With r2SCAN meta-GGA, we obtain for cubic Co4AlTi3 (space group Im-3m) a heat of formation of -0.48 eV per atom.
With r2SCAN meta-GGA, we obtain for orthorhombic Ru2MoNb3 (space group Cmmm) (+1.5% (001) biaxial strain) a calculated E_gap of 0.00 eV.
With r2SCAN meta-GGA, we obtain for trigonal In3NPAs (space group P3m1) (1 GPa) an electronic DOS in a window of about ±0.2 eV centered on the Fermi energy of 0.098 states/eV per atom.
Calculations on monoclinic HfCs2Cl4Br2 (space group C2/m) with optB88-vdW (remark: doubtful) yield a direction-averaged hole mass mh (harmonic mean) of 2.555 m_0.
With HSE06 hybrid DFT, we obtain for orthorhombic PtFrH2 (space group Cmcm) (remark: without LO-TO splitting) a top zone-centre optical mode of 1621 cm-1.
With MACE-MPA-0 (machine-learned potential), we obtain for cubic Ga8PdNi3 (space group Pm-3m) a lowest optical phonon frequency at Γ (imaginary shown as negative) of 98.31 cm-1.
With DFT (PBEsol), we obtain for orthorhombic MoTi3Si2 (space group Fmm2) a polycrystalline longitudinal sound velocity of 7.708 km/s, an isotropic aggregate VS of 4.571 km/s and a ΘD (elastic) of 614.2 K.
Calculations on orthorhombic NbTaW2C4 (space group Pmmm) with BEEF-vdW yield a cell volume per atom of 10.9 Å³ per atom.
With HSE06 hybrid DFT, we obtain for hexagonal Zn5Au (space group P-62m) (-1.5% biaxial (0001) strain at constant perpendicular cell length) (remark: without LO-TO splitting) a top zone-centre optical mode of 209 cm-1.
With PET-OMAD-S+D3(BJ) (machine-learned potential), we obtain for orthorhombic ordered CdSe0.6Te0.4 (space group Imm2) (+1.6% (010) biaxial strain) (remark: without LO-TO splitting) a top zone-centre optical mode of 195 cm-1.
Calculations on trigonal Al2AuNi (space group P3m1) with r2SCAN meta-GGA yield a cell volume per atom of 14.7 Å³ per atom.
Calculations on orthorhombic Mo3TaW2 (space group Cmm2) with DFT-LDA (remark: doubtful: it includes the strain energy of another functional's geometry) yield a heat of formation of -0.03 eV per atom.
Calculations on ZnSiAs2 (space group R3m) (at 6 GPa) with WC yield an electronic DOS in a window of about ±0.2 eV centered on the Fermi energy of 0.147 states/eV per atom.
With AM05, we obtain for CaLa2Ir (space group R3m) (at 2 GPa) a cell volume per atom of 33.4 Å³ per atom.
With PET-OMat-S+D3(BJ) (machine-learned potential), we obtain for cubic SiF4 (silicon tetrafluoride) (space group I-43m) a lowest optical phonon frequency at Γ (imaginary shown as negative) of 104.7 cm-1.
With r2SCAN meta-GGA, we obtain for hexagonal HfSi2 (hafnium disilicide) (space group P6222) (cell parameters taken from VSi2) (remark: without LO-TO splitting) a top zone-centre optical mode of 490 cm-1.